Calculated properties

- Ta3CN2 in Pmm2, neutral Ta vacancy (site 3 of 4), 24-atom cell: DFT (r2SCAN) mean outward shift of the defect site's first shell of neighbours 0.140 Å, largest shift of a host atom 0.246 Å
- rhombohedral Ti2CN in R-3m, neutral V_Ti, supercell of 28 atoms: DFT-PBEsol mean outward shift of the defect site's first shell of neighbours 0.073 Å, largest shift of a host atom 0.093 Å
- orthorhombic MgLiN in Pnma, neutral V_Mg, supercell of 24 atoms: DFT-PBEsol mean outward shift of the defect site's first shell of neighbours -0.010 Å, largest shift of a host atom 2.271 Å
- CoNiSi4 in R-3m, neutral Ni-on-Si antisite (4-fold site), 24-atom cell: DFT-PBEsol mean outward shift of the defect site's first shell of neighbours 0.066 Å, largest shift of a host atom 0.072 Å